Simulation summary

compound  space group  case  theory  remark  result
monoclinic Pb4SSe2Te  C2/m, No. 12  (001) biaxial strain, ε∥ = +1.5%, ε⊥ = 0  PBEsol  doubtful  harmonic average of the effective mass of holes over crystal directions 0.125 m_0
LuScRh2Te2  P-4m2  -  r²SCAN  -  harmonic average of the effective mass of holes over crystal directions 0.141 m_0
cubic NbHfPbNaO6  F-43m, No. 216  -  PBEsol  doubtful  harmonic average of the effective mass of holes over crystal directions 1.678 m_0
tetragonal BeLiNaGeSe4  I-4, No. 82  under uniaxial strain of -0.5% in the [001] direction  r²SCAN  -  harmonic average of the effective mass of holes over crystal directions 0.647 m_0
NiWO4  P2/c  -2% biaxial strain in the (010) plane  PBEsol  doubtful: the gap is so narrow that the bands may be inverted  harmonic average of the effective mass of holes over crystal directions 0.977 m_0
orthorhombic distrontium silicide  -  -  PBEsol  doubtful: the gap is so narrow that the bands may be inverted  harmonic average of the effective mass of holes over crystal directions 0.178 m_0
tetragonal SnZnNa2Te4  I-4, No. 82  -  r²SCAN  -  harmonic average of the effective mass of holes over crystal directions 0.451 m_0
triclinic C18H12F4  P-1, No. 2  -  GLLB-SC  doubtful  harmonic average of the effective mass of holes over crystal directions 0.647 m_0
CsRb2ReO4  I-42m  -  SCAN  doubtful  harmonic average of the effective mass of holes over crystal directions 3.813 m_0
trigonal Zn3Pb2MgTe6  P3m1, No. 156  -  r²SCAN  -  harmonic average of the effective mass of holes over crystal directions 0.479 m_0
triclinic C8H7BrO2  P-1, No. 2  P = 8 GPa  r2SCAN+D3(BJ)  doubtful  harmonic average of the effective mass of holes over crystal directions 1.811 m_0
rhombohedral Zn5CdS6  R3, No. 146  ε = +4.5% along [11-20], all other strain components zero  r²SCAN  -  harmonic average of the effective mass of holes over crystal directions 0.486 m_0; energy difference ΔE with respect to the unstrained lattice 14.08 meV per atom; uniaxial tensile stress (negative in compression) 4.951 GPa
Si3CSe8  C2  -  WC  -  harmonic average of the effective mass of holes over crystal directions 1.105 m_0
anorpiment (arsenic(III) sulfide)  -  P = 2 GPa  PBEsol+D3(BJ)  -  harmonic average of the effective mass of holes over crystal directions 0.836 m_0
monoclinic CdLi2SiSe3Te  Cm, No. 8  -  r²SCAN  -  harmonic average of the effective mass of holes over crystal directions 1.017 m_0
orthorhombic Ti3HfBa6O14  Amm2, No. 38  -  PBEsol  doubtful  harmonic average of the effective mass of holes over crystal directions 5.167 m_0
monoclinic H8NC3Cl  P21/c, No. 14  under uniaxial strain of +1.2% in the [010] direction  vdW-DF3-opt2  -  harmonic average of the effective mass of holes over crystal directions 3.320 m_0
monoclinic InMgF5  C2/c, No. 15  -  r²SCAN  doubtful  harmonic average of the effective mass of holes over crystal directions 3.794 m_0
monoclinic Ca2SOCl2  C2, No. 5  -  r2SCAN+D3(BJ)  doubtful  harmonic average of the effective mass of holes over crystal directions 1.673 m_0
C2N2O6Se2  C2/c  on the lattice of C2N2O6S2  r2SCAN+D3(BJ)-ATM  doubtful  harmonic average of the effective mass of holes over crystal directions 3.240 m_0
cubic HfAu3NaTe4  P-43m, No. 215  (001) biaxial strain, ε∥ = +3.6%, ε⊥ = 0  TPSS  -  harmonic average of the effective mass of holes over crystal directions 0.370 m_0
rhombohedral CuLi4Br5  R3m, No. 160  under uniaxial strain of -1% in the [11-20] direction  r²SCAN  -  harmonic average of the effective mass of holes over crystal directions 1.304 m_0; energy difference ΔE with respect to the unstrained lattice 0.147 meV per atom; uniaxial tensile stress (negative in compression) -0.269 GPa
YGaO3  P4mm  -  rev-vdW-DF2  doubtful  harmonic average of the effective mass of holes over crystal directions 1.032 m_0
scheelite lutetium niobate  -  (001) biaxial strain, ε = +2.4%  PBEsol  doubtful  harmonic average of the effective mass of holes over crystal directions 2.025 m_0